Simulation summary

intermetallic ZrFeNi6 (P4/mmm) by r2SCAN meta-GGA => net magnetic moment 0.64 μB per atom
magnesium silver aluminum selenide MgAgAlSe3 (Cm), 57% unlike-species pairs, Cm ordering by DFT (PBEsol) (remark: doubtful: it relaxed to a cell whose proportions differ from the given one's by over 8%) => formation energy -0.70 eV per atom